1. monoclinic Ga₂Sr₈O (space group C2/m): r2SCAN+rVV10 (remark: the magnetic order is undecided) largest site-resolved magnetic moment 0.06 μB, net magnetization 0.00 T, absolute spin polarisation at the Fermi level 2 %
2. orthorhombic Na₂SeS₄ (space group Pnma): r2SCAN mean atomic volume 24.4 Å^3/atom
3. CoNi4Zn2Si8 (space group I4/mmm), spin-orbit: if heavy: anisotropic Eliashberg theory in r2SCAN Tc (anisotropic Eliashberg, r2SCAN, any SOC correction included) 0.5 K
4. rhombohedral TiMg₂N₂F₂ (space group R3̄m): r2SCAN net magnetization 0.00 μ_B/atom
5. orthorhombic AlGe₂Si₂As (space group Imm2), temperature: 300: r2SCAN largest principal value of the r2SCAN BTE lattice thermal conductivity tensor at 300 K 83.56 W m⁻¹ K⁻¹, isotopically pure average lattice thermal conductivity at 300 K (r2SCAN, BTE) 83.60 W m⁻¹ K⁻¹, relative weight of four-phonon processes in the scattering of heat-conducting phonons at 300 K (r2SCAN Boltzmann transport) 13.3 %, cutoff MFP giving half of the total lattice thermal conductivity at 300 K by the BTE with the r2SCAN meta-GGA 516.4 nm, r2SCAN-BTE κl ∥ a at 300 K 83.56 W m⁻¹ K⁻¹, κL along b at 300 K (r2SCAN, phonon BTE) 52.64 W m⁻¹ K⁻¹
6. rhombohedral Ge₃Si₂As (space group R3̄m): r2SCAN+D4 ρ 4.40 g/cm3, energy relative to competing phases 45 meV atom⁻¹
7. monoclinic Al₃GaBa₂S₈ (space group Pm): HSE06 calculated direct band gap 4.69 eV
8. rhombohedral NbNaO₃ (space group R3̄): r2SCANh (remark: without LO-TO splitting) ω_max(Γ) 825 1/cm
9. rhombohedral BiLuCl₆ (space group R3̄): HSE06 calculated direct band gap 4.76 eV, calculated E_gap with SO coupling 3.53 eV
10. orthorhombic InY₂N₃ (space group Immm): r2SCAN net magnetization 0.00 μ_B/atom
11. orthorhombic NbLuO₃ (space group Pnma): r2SCAN+rVV10 mean atomic volume 11.9 Å^3/atom
12. trigonal Al₇GaZn₄ (space group P3m1): r2SCAN net magnetization 0.00 μ_B/atom